First-principles data

C1 N2 Si1 (space group Pmn21), +2% biaxial strain in the (001) plane by DFT-PBEsol -> lowest optical phonon frequency at Γ (imaginary shown as negative) 118.2 cm-1, mean high-frequency relative permittivity 5.679, long-wavelength index of refraction (isotropic average) 2.383